Computed values

compound, symmetry, case, method, remark, result
fluorinated (-111) surface of monoclinic HfO2 with 18.3 F atoms per nm², -, "surface Hf atom (bonded to 5 F and 2 O, and to O of the adsorbate; 1.0 Å below the adsorbate-free surface's top heavy atom) beside intact adsorbed SiMe3(OMe), coverage = 0.76/nm2", r2SCAN+rVV10, "the surface is metastable, as it has a lower form; a bond of the surface opens", shortest Hf–F bond 1.97 Å; maximum bond distance r_max(Hf–F) 2.24 Å; shortest Hf–O bond 2.21 Å; maximum bond distance r_max(Hf–O) 2.47 Å; d(Hf–O_ads) 2.15 Å
monoclinic zirconia, -, "Ca–H defect pair (Ca_Zr–H_i), lowest formation energy configuration for each q", DFT-r2SCAN, the pair may not be bound; not checked against measurements, "lowest diagonal component of the elastic dipole tensor in its principal axes, for charge state -3 and a Fermi level at the valence band edge (positive if it swells the crystal) 8.3 eV; elastic dipole tensor, middle principal component, q = -3, E_F at VBM, positive if the defect expands the lattice 12.2 eV; maximum eigenvalue of the elastic dipole tensor P_ij for q = -3 and E_F = E_VBM (positive = expansive) 23.2 eV"
amorphous In-Ga-Zn-O (In:Ga:Zn = 3:2:1), -, metal atom (of those within 4 Å) whose 1s level changes most at an O vacancy (charge +2), LAK ΔSCF on r2SCAN geometries, not checked against measurements; a learned potential made the glass; some sites aren't minima in HSE06; some sites include a lasting rearrangement of the glass, 1σ width of the In 3d core-level shift (CLS) distribution for the 18 sites where that species is In 0.17 eV
SrO (strontium oxide), Fm-3m, "(211) surface, 15.8 Å thick slab, stepped cut, 7.30 × 8.94 Å surface cell", DFT-r2SCAN, may depend on the slab's thickness; on a k-mesh that may miss the band edges, computed electronic gap of the slab including its surface bands 2.19 eV
Zn adatom at a close-packed Ag(100) step, -, -, transition-state theory on PBEsol with r2SCAN+rVV10's prefactor, the same calculation in r2SCAN+rVV10 missed its lab check on barriers, Γ_hop per path for step descent at 25 °C 32000 s⁻¹; Γ_hop per path for step descent at 100 °C 1.4e+06 s⁻¹; Γ_hop per path for step descent at 250 °C 1.1e+08 s⁻¹; Γ_hop per path for step descent at 400 °C 1.2e+09 s⁻¹
interstitial O at the coincidence interface of Pnma NiSi(010) with two sheets of graphene, -, "most stable interstitial site, one solute atom per 1.13 nm², matched at 4:21 surface cells, rotated by 12.6°, graphene strained by 2.4% and 1%", r2SCAN+rVV10, "not checked against measurements; an idealized interface, with no sites tried inside the graphene", "segregation energy from its most stable form, which pushes one Ni off its site into an interstice, in bulk NiSi (negative if bound) -3.52 eV"
amorphous Ga2O3, -, "O atom (neighbours Ga at 1.75 Å (which has 4 O), Ga at 1.80 Å (4 O); 2.48 Å from the defect) at an O vacancy holding two H (charge 0; as two H on metals; the missing O was bonded to 3 Ga; nearest metals Ga at 1.9 Å, Ga at 2.2 Å, Ga at 2.6 Å, Ga at 2.7 Å and Ga at 2.9 Å)", LAK ΔSCF on r2SCAN geometries, not checked against measurements; a learned potential made the glass, O 1s binding energy relative to the average for oxygen in the defect-free film -0.92 eV
bare amorphous Al2O3, -, "surface Al atom (bonded to 4 O; 2.4 Å below the adsorbate-free surface's top heavy atom) beside intact adsorbed ZnEt2, coverage 0.90 per nm²", PBEsol ΔSCF on r2SCAN+rVV10 geometries, "its lab check passed, but had no case like this; one small patch, and a learned potential made the glass; its calibration, in a metal, may not carry over; at best metastable, as a reacted form is lower; a bond of the surface opens", "Al 2p3/2 binding energy (referenced to the vacuum level of the adsorbate-free surface, calibrated to one measured line) 79.91 eV"